Simulation summary

Crystal	Space group	System	Functional	Remark	Result
Li2PdIn	F-43m	-	PBEsol + Boltzmann transport	the same calculation in r2SCAN missed its lab check	EMFP at 295 K (ρλ product / phonon-limited resistivity) 11.1 nm; current-weighted electron MFP at 295 K 11.7 nm
gaseous YI2	-	name: yttrium diiodide	ωB97M-V//ωB97X-D3(BJ)	not checked against measurements; probably a little low, as the bonds to iodine come out too short	vertical first electron affinity 1.57 eV; VDE of the anion 1.81 eV
GaN:Sc (66.7 cat%), layered hexagonal structure with the layers fixed flat	-	zero stress, one Sc32Ga16N48 special quasirandom structure (SQS)	HSE06 on r²SCAN+rVV10 geometries	this method missed its lab check	theoretical bandgap (counting any defect levels) 2.25 eV
amorphous SiO2 with 4.1 Si-CH3 per nm²	-	reaction MoCl5 → MoCl4(CH3)* + Cl* (in which the surface's Si-C bond parts, with what it took from the surface in brackets), 1.45 nm² cell	HSE06-D3(BJ)//r²SCAN+rVV10	r2SCAN+rVV10 missed its lab check on barriers; may include the release of crowding strain; one patch of a glass that a learned potential made; the slab may have a lower form	ETS − EIS, with the adsorbed state as initial state (IS) 2.17 eV; ΔE‡ relative to the separated reactants 1.42 eV
gaseous Ru(iPrCp)⁺	-	singlet, cation of: (isopropylcyclopentadienyl)ruthenium	ωB97X-D3(BJ)	-	shortest Ru–C bond length (central atom to ligand) 2.083 Å; longest Ru–C distance from the central atom to a ligand 2.093 Å
initially bare TiN(100), then modified (added O: 1.4 per nm²)	-	recoil ejection of TiO from the surface, kick along the outward normal to the group TiO as a whole, which has 5 Ti-N bonds to the surface and whose Ti lies 1.66 Å below the highest atom, 0.71 nm² cell at 0 K	r²SCAN molecular dynamics	not checked against measurements; the threshold for a recoil of one of its atoms alone could be quite different	recoil energy threshold 7.69 eV; Eth(recoil)/E_removal(frozen atoms) 1.00
Ni(CO)4 adsorbed on the mixed nickel/silicon-terminated (111) face of NiSi already covered with 2.6 hydrogen atoms per square nanometer	-	lateral cell area: 1.16 nm²	r²SCAN+rVV10//rev-vdW-DF2	the same calculation in rev-vdW-DF2 missed its lab check on clean surfaces; an adsorbed state may be short-lived	chemisorption or physisorption energy (negative if bound) -1.04 eV; change in adsorption energy relative to the clean surface (positive = weaker binding) 0.44 eV
H3PO4-mediated Si–N bond scission in the SiCN model cluster Si(CH2SiH3)(OH)2-NHSiH3 in water	-	with 3 extra explicit water molecules and 1 M etchant, via an associative route	PBE0-D3(BJ)/SMD//B3LYP-D4	this method missed its lab check; ωB97M-V's Si-N barriers are far below those from measured etch rates	effective activation Gibbs energy at 25 °C (maximum rise above the lowest preceding minimum, reactants included) 37.0 kJ mol⁻¹; log10(k_Eyring/s⁻¹) per bond at 25 °C with 1 mol/L etchant 6.3
amorphous InGaZnO_x (In/Ga/Zn molar ratio 3/2/1)	-	In atom (bonded to 4 O; to 5 O without the defect; 3.03 Å from the defect) at an O vacancy holding two H (charge +2; as one H on metal and a hydroxyl; the missing O was bonded to 2 In, 1 Ga and 1 Zn; nearest metals Ga at 1.9 Å, Zn at 2.4 Å, In at 2.7 Å, In at 3.0 Å and In at 3.7 Å)	r2SCAN	such values missed their lab check, which had only other elements; a learned potential made the glass	QCC C_Q for In-115 -195 MHz; asymmetry ηQ of the quadrupole coupling tensor 0.68
Ir(111), with a quarter layer of O in fcc hollows (2×2)	-	C atom (bonded to O, and to Ir of the surface) of intact adsorbed CO, coverage 0.98 per nm²	r²SCAN ΔSCF on r²SCAN+rVV10 geometries	-	C 1s binding energy (referenced to the Fermi level, calibrated to one measured line) 286.08 eV
amorphous Si3N4 with 4.3 NH2 and 4.3 NH per nm²	-	MoO2Cl2 adsorbed on a full inhibitor layer of 1,2,4-triazole (bound by triazole + NH2* → C2H2N3* + NH3; 3.4 per nm²), less one molecule per cell,, 1.16 nm² cell, gas at 10 Pa	transition-state theory on rev-vdW-DF2//r²SCAN+rVV10	not checked against measurements; one patch of a glass that a learned potential made; the slab has a lower form; with estimated vibrations	log10 of the equilibrium fractional coverage of the molecular (non-dissociated) precursor state at 400 °C, ignoring its reactions -4.6
amorphous SiC:H with a hydrogen content of 42 at.% (simulation cell Si40C44H60)	-	one HF molecule, most favorable site in one cell, center to nearest glass atom 2.49 Å before insertion, shortest contact after insertion 1.59 Å for H–H, no thermal motion	r²SCAN+rVV10	the glass is a bond-switching model	overall charge on the molecule by Bader partitioning -0.05 e; molecular bond length d 0.946 Å; largest single-atom displacement of the glass network 0.10 Å; strain energy stored in the glass 0.02 eV
the gas-phase ion-pair formation e⁻ + V(OiPr) → V⁺ + OiPr⁻ + e⁻	-	-	CCSD(T)//ωB97X-D3(BJ)	not checked against measurements	0 K thermochemical threshold energy 9.03 eV
the aqueous cleavage of the Si-O bond of Si(CH3)(OH)2-OSiH3 (a cluster model of a low-k organosilicate) by water	-	3 further explicit waters, in pure water, associative path	r²SCAN-D4/SMD//B3LYP-D4	this method missed its lab check	effective activation Gibbs energy at 25 °C (maximum rise above the lowest preceding minimum, reactants included) 94.2 kJ mol⁻¹; log10(k_Eyring/s⁻¹) per bond at 25 °C in pure water -3.7
the gas-phase reaction InBr3(SMe2) → InBr3 + Me2S	-	-	r²SCAN-D4//PBE0-D3(BJ)	this method missed its lab check	bond dissociation enthalpy (BDE) at 298 K 105.2 kJ mol⁻¹
C49-TiSi2	-	(011)-oriented single crystal, current in the (011) plane at 90° to [100], completely diffuse boundary scattering at the surfaces	r²SCAN + a Boltzmann size-effect model	not checked against measurements; its bulk resistivity comes from a calculation that missed its lab check	thin-film resistivity at 295 K and 5 nm thickness 83.2 μΩ·cm; thin-film resistivity at 295 K and 10 nm thickness 60.8 μΩ·cm; thin-film resistivity at 295 K and 20 nm thickness 48.1 μΩ·cm